First-principles data

Calculations on neutral Al on the Sc site (Al_Sc) in ScAuAl [P6̄2c] (36-atom supercell, elemental reference states) with DFT-PBEsol yield a formation energy E_f of 1.35 eV.
With r2SCAN+rVV10, we obtain for a neutral Sn vacancy (V_Sn) (next to 1 Ge and 3 Si) in ordered Sn₀.₁₈₇₅Ge₀.₁₈₇₅Si₀.₆₂₅ [Cm] (32-atom supercell, elemental reference states) a formation energy E_f of 3.39 eV.
Calculations on a neutral Se vacancy (V_Se) (next to 4 Ni) in PdNi₅Se₈ [I4̄m2] (28-atom supercell, elemental reference states) with PET-OMat-S (machine-learned potential) yield a formation energy E_f of 1.69 eV.
With DFT-r2SCAN, we obtain for a neutral Li interstitial in KB2SbO6 [R-3] (40-atom cell, from the pure elements) a formation energy E_f of -0.02 eV.